orthorhombic GeS by r²SCAN+D4 => bulk modulus 30 GPa [experimental value: bulk modulus 40.7 GPa (alpha-SnS type)]
MnHf<sub>4</sub>S<sub>8</sub> (space group F-43m) by r²SCAN+rVV10 => bulk modulus 68 GPa
Rb<sub>2</sub>KAg<sub>9</sub>Au<sub>6</sub> (space group P6/mmm) by r²SCAN => bulk modulus 66 GPa
Tc3N (space group P63/mmc) by r²SCAN => bulk modulus 351 GPa
YSb<sub>3</sub>Se<sub>6</sub> (space group Pm) by r²SCAN => bulk modulus 19 GPa
Ca<sub>2</sub>Y<sub>3</sub>Se<sub>4</sub>I<sub>2</sub> (space group P-3m1) by r²SCAN+rVV10 => bulk modulus 39 GPa
LiAl<sub>4</sub> (space group Cmmm) by r²SCAN => bulk modulus 73 GPa
TiNb<sub>6</sub>MoC<sub>8</sub> (space group Fm-3m) by r²SCAN => bulk modulus 311 GPa
wakefieldite (YVO<sub>4</sub>) by r²SCAN+U => bulk modulus 139 GPa [experimental value: bulk modulus 138 GPa]
Ru<sub>3</sub>Pt<sub>3</sub>Ga<sub>10</sub> (space group P-4n2) by r²SCAN => bulk modulus 158 GPa
SrCoN (space group P4/mmm) by r²SCAN => bulk modulus 91 GPa
Ca<sub>2</sub>Y<sub>3</sub>Te<sub>4</sub>F<sub>2</sub> (space group P-3m1) by r²SCAN+rVV10 => bulk modulus 61 GPa